When an O atom (bonded to 3 In and 1 Ga at 1.89 to 2.50 Å) in non-crystalline In–Ga–Zn oxide with [In]:[Ga]:[Zn] = 3:2:1 (defect-free quenched configuration #6) is calculated with HSE06 on r2SCAN geometries (remark: such values missed their lab check; a learned potential made the glass; the sign means little, as η is near 1), the ¹⁷O NMR quadrupolar coupling parameter C_Q is 3.04 MHz.

When an O atom (bonded to 3 In and 1 Zn; 2.80 Å from the defect) at an O vacancy (charge 0; the missing O was bonded to 3 In; nearest metals In at 1.7 Å, In at 2.1 Å, In at 3.4 Å, In at 3.6 Å and In at 3.8 Å) in amorphous ternary oxide containing indium and zinc in a mole ratio of 2 to 1 is calculated with HSE06 on r2SCAN geometries (remark: such values missed their lab check; a learned potential made the glass; it may ionize in a larger cell; the sign means little, as η is near 1), the ¹⁷O NMR quadrupolar coupling parameter C_Q is -2.51 MHz.

We ran HSE06 on r2SCAN geometries on an O atom (bonded to 2 In and 1 Zn at 1.96 to 2.14 Å) in amorphous In-Ga-Zn oxide (In:Ga:Zn = 2:1:3) (defect-free, quenched sample 3) (remark: such values missed their lab check; a learned potential made the glass) and found that its ¹⁷O NMR quadrupolar coupling parameter C_Q is -3.72 MHz.

When an O atom (bonded to 2 In and 1 Zn; to 3 In and 1 Zn without the defect; 3.34 Å from the defect) at interstitial H (charge -1; as a hydroxyl; nearest metals Zn at 2.3 Å, Zn at 2.5 Å, In at 2.8 Å, Zn at 3.3 Å and In at 3.3 Å) in amorphous ternary oxide containing indium and zinc in a mole ratio of 1 to 1 is calculated with HSE06 on r2SCAN geometries (remark: such values missed their lab check; a learned potential made the glass; it may ionize in a larger cell; metals trap two of the electrons, and in HSE06 such forms are almost never as stable as charge +1), the ¹⁷O NMR quadrupolar coupling parameter C_Q is 4.22 MHz.

We ran HSE06 on r2SCAN geometries on an O atom (bonded to 4 Zn; 3.59 Å from the defect) at an O vacancy holding one H (charge +1; as H on metal; the missing O was bonded to 1 In and 3 Zn; nearest metals Zn at 2.0 Å, Zn at 2.2 Å, In at 2.6 Å, Zn at 2.7 Å and Zn at 3.2 Å) in amorphous ternary oxide containing indium and zinc in a mole ratio of 1 to 5 (remark: such values missed their lab check; a learned potential made the glass; the sign means little, as η is near 1) and found that its ¹⁷O NMR quadrupolar coupling parameter C_Q is -1.43 MHz.

When an O atom (bonded to 2 Ga and 1 Zn at 1.86 to 2.09 Å) in amorphous ternary oxide containing gallium and zinc in a mole ratio of 2 to 1 (defect-free quenched configuration #8) is calculated with HSE06 on r2SCAN geometries (remark: such values missed their lab check; a learned potential made the glass), the ¹⁷O NMR quadrupolar coupling parameter C_Q is 5.84 MHz.

We ran HSE06 on r2SCAN geometries on an O atom (bonded to 2 In and 1 Ga at 1.86 to 2.10 Å) in amorphous ternary oxide containing indium and gallium in a mole ratio of 1 to 2 (defect-free quenched configuration #3) (remark: such values missed their lab check; a learned potential made the glass) and found that its ¹⁷O NMR quadrupolar coupling parameter C_Q is 6.32 MHz.

When an O atom (neighbours Ga at 1.84 Å (which has 4 O), Ga at 1.98 Å (3 O), In at 2.22 Å (6 O); 3.14 Å from the defect) at an O vacancy (charge 0; the missing O was bonded to 1 In and 2 Ga; nearest metals In at 1.8 Å, Ga at 1.8 Å, Ga at 3.0 Å, Ga at 3.1 Å and Ga at 3.5 Å) in amorphous In-Ga oxide (In:Ga = 1:5) is calculated with HSE06 on r2SCAN geometries (remark: such values missed their lab check; a learned potential made the glass), the ¹⁷O NMR quadrupolar coupling parameter C_Q is -5.09 MHz and the electric field gradient asymmetry parameter is 0.87.

We ran LAK on r2SCAN geometries on an O atom (bonded to 2 In and 2 Ga; 3.75 Å from the defect) at an O vacancy holding two H (charge +2; as one H on metal and a hydroxyl; the missing O was bonded to 1 In and 2 Ga; nearest metals Ga at 1.8 Å, Ga at 2.0 Å, In at 2.6 Å, In at 3.3 Å and In at 3.3 Å) in amorphous ternary oxide containing indium and gallium in a mole ratio of 2 to 1 (remark: such values missed their lab check; a learned potential made the glass; includes a lasting rearrangement of the glass) and found that its ¹⁷O NMR quadrupolar coupling parameter C_Q is -2.78 MHz.

When an O atom (bonded to 3 In; 1.73 Å from the defect) at an O vacancy holding two H (charge +2; as one H on metal and a hydroxyl; the missing O was bonded to 3 In; nearest metals In at 1.9 Å, In at 2.2 Å, In at 2.7 Å, In at 3.1 Å and In at 3.3 Å) in amorphous In-Zn oxide (In:Zn = 5:1) is calculated with HSE06 on r2SCAN geometries (remark: such values missed their lab check; a learned potential made the glass), the ¹⁷O NMR quadrupolar coupling parameter C_Q is 3.63 MHz.

When an O atom (bonded to 1 Ga and 2 Zn; 3.50 Å from the defect) at an O vacancy (charge +2; the missing O was bonded to 1 Ga and 3 Zn; nearest metals Ga at 2.1 Å, Zn at 2.2 Å, Zn at 2.3 Å, Zn at 2.4 Å and Zn at 3.7 Å) in amorphous ternary oxide containing gallium and zinc in a mole ratio of 1 to 1 is calculated with r²SCAN (remark: such values missed their lab check; a learned potential made the glass), the ¹⁷O NMR quadrupolar coupling parameter C_Q is 5.42 MHz and the electric field gradient asymmetry parameter is 0.61.

We ran HSE06 on r2SCAN geometries on an O atom (bonded to 1 In and 2 Ga at 1.81 to 2.12 Å) in amorphous ternary oxide containing indium and gallium in a mole ratio of 1 to 1 (defect-free quenched configuration #7) (remark: such values missed their lab check; a learned potential made the glass) and found that its ¹⁷O NMR quadrupolar coupling parameter C_Q is 5.60 MHz.